| Crystal | Symmetry | System | lab value | Functional | Remark | Result |
|---|---|---|---|---|---|---|
| tetragonal Y3Ru2Zn | #123 | - | - | HISS | - | density of states within about 0.2 eV of the Fermi level 0.540 states/eV per atom |
| tetragonal Ti4O5 | #87 | - | - | PET-OMat-S (machine-learned potential) | - | volume 10.2 Å³/atom |
| hexagonal Sr3MnN3 | #176 | - | - | HISS | - | largest spin moment on one atom 1.689 μB |
| MgMn2Pd5 | C2/m | - | - | r2SCAN | - | density of states within about 0.4 eV of the Fermi level 0.307 states/eV per atom; largest spin moment on one atom 4.202 μB |
| tetragonal MgCo4Ge6 | #121 | - | - | PET-OMat-S (machine-learned potential) | - | formation energy -0.23 eV/atom |
| orthorhombic Ba3SrPd2Ag6Ga8 | #42 | - | - | PBEsol | - | density of states within about 0.4 eV of the Fermi level 0.560 states/eV per atom; energy of mixing from Ba2PdAg3Ga4 and Sr2PdAg3Ga4 in the P-4m2 structure 0.038 meV/atom |
| cubic ScNi4Au | #216 | neutral Au on the Ni site (Au_Ni), vs. pure elements, 24 atoms/cell | - | SevenNet-0 (machine-learned potential) | - | formation energy 0.19 eV |
| tetragonal AgCu7 | #139 | - | - | r2SCAN | - | lattice constant a 3.673 Å; lattice constant c 14.45 Å; density 9.414 g/cm³; mean distance to the nearest neighbour 2.532 Å; shortest distance between two atoms 2.511 Å |
| rhombohedral Sc4RhAu2Ag | #166 | - | - | LDA | doubtful: it includes the strain energy of another functional's geometry | formation energy -0.75 eV/atom |
| tetragonal MnGaGe | #129 | substitutional Sn impurity at the Ga site (Sn_Ga), 1-in-8 replacement | - | HSE06 | - | density of states within about 0.4 eV of the Fermi level 0.290 states/eV per atom; spin polarisation near the Fermi level -4.60 %; largest spin moment on one atom 4.073 μB |
| tetragonal V3Te2 | #139 | substitutional S impurity at the Te site (S_Te), 1-in-10 replacement | - | r2SCAN+D3(BJ) | - | lattice constant a 3.245 Å; lattice constant c 17.70 Å; mean distance from the doped site to its 5 nearest neighbours 2.424 Å; change in volume per atom -1.566 % |
| hexagonal ZrMo2N3 | #193 | neutral Mo on the Zr site (Mo_Zr), cell size N_atoms = 36 | - | r2SCAN | - | density of states within about 0.4 eV of the Fermi level 0.427 states/eV per atom |
| RbKCaH4 | I4mm | - | - | TPSS | doubtful | electron effective mass 0.84 m_e |
| monoclinic Pb3SnS4 | #12 | - | - | SCAN+rVV10 | doubtful: it includes the strain energy of another functional's geometry | formation energy -0.57 eV/atom |
| monoclinic In4N3P | #6 | neutral N-site vacancy (V_N) (site 1 of 3), cell size N_atoms = 32 | - | HSE06 | - | calculated widest gap near the Fermi level 0.587 eV; calculated gap between filled and empty levels 0.000 eV |
| trigonal Na3Ba3PBi2 | #157 | neutral interstitial F atom (F_i), cell size N_atoms = 27 | - | HSE06 | - | calculated widest gap near the Fermi level 0.978 eV; calculated gap between filled and empty levels 0.000 eV |
| tetragonal Ca2ZnGa3Al4 | #115 | neutral Ga-site vacancy (V_Ga) (4-fold site), cell size N_atoms = 30 | - | HISS | - | density of states within about 0.4 eV of the Fermi level 0.242 states/eV per atom |
| wurtzite-stannite Cu2CdSiS4 | - | substitutional Fe impurity at the Cu site (Fe_Cu), 1-in-8 replacement | undoped Cu2CdSiS4 (orthorhombic, Pmn21): band gap 2.45 eV | r2SCAN | - | calculated widest gap near the Fermi level 0.586 eV; calculated gap between filled and empty levels 0.420 eV |
| monoclinic Cs2CaSe2 | #15 | - | - | HISS | - | calculated widest gap near the Fermi level 3.401 eV; calculated gap between filled and empty levels 3.401 eV |
| tetragonal Pd3Sn | #139 | - | - | HSEsol | - | calculated band gap 0.00 eV |
| tetragonal Ba3Mg2(101) surface | #123 | 16.8 Å thick layer | - | LDA | doubtful: it includes the strain energy of another functional's geometry | surface energy 0.73 J/m2 |
| ScSbSeTe2 | - | As substituting for Se in a sheet, 1 in 4 | - | HSE06 | doubtful: it includes the strain energy of another functional's geometry | substitution energy 2.03 eV |
| rhombohedral FePd3(11-20) surface | #166 | 4.1 Å thick layer | - | EAM (force field) | - | surface energy 1.84 J/m2 |
| monoclinic NbVO5(010) surface | #11 | 5.5 Å thick layer | - | HISS | - | calculated band gap 4.58 eV |
| triclinic Hf3ZrS3Se5 | #1 | - | - | LDA | - | calculated widest gap near the Fermi level 0.361 eV; calculated gap between filled and empty levels 0.361 eV |
| triclinic In5AlPSb5 | #1 | neutral Al on the In site (Al_In) (site 1 of 5), cell size N_atoms = 36 | - | HSE06 | - | calculated widest gap near the Fermi level 0.429 eV; calculated gap between filled and empty levels 0.429 eV |
| triclinic CsPbInBrCl5 | #1 | - | - | PBEsol | - | mean distance from Br to its nearest neighbour 2.686 Å |
| trigonal InAl3As3Sb(11-20) surface | #156 | 6.2 Å thick layer | - | GAM | doubtful: it includes the strain energy of another functional's geometry | surface energy 0.44 J/m2 |
| cubic CaAgRhH6 | #216 | substitutional Ni impurity at the Rh site (Ni_Rh), 1-in-4 replacement | - | PBEsol | - | calculated widest gap near the Fermi level 1.623 eV; calculated gap between filled and empty levels 0.000 eV |
| Mg3Pt2PdGa3 | P31m | neutral Ga vacancy, 27-atom cell, from the pure elements | - | HSE06 | doubtful: it includes the strain energy of another functional's geometry | formation energy 1.36 eV |
| tetragonal Sr2AgCu3Sb4 | #115 | neutral Cu on the Sb site (Cu_Sb) (site 3 of 3), cell size N_atoms = 40 | - | r2SCAN | - | mean outward shift of the defect site's first shell of neighbours -0.153 Å; largest shift of a host atom 0.257 Å |
| orthorhombic Y3Cu3Al2In | #38 | - | - | PET-OMat-S (machine-learned potential) | - | transverse speed of sound in a polycrystal 2.725 km/s; elastic Debye temperature 333.5 K |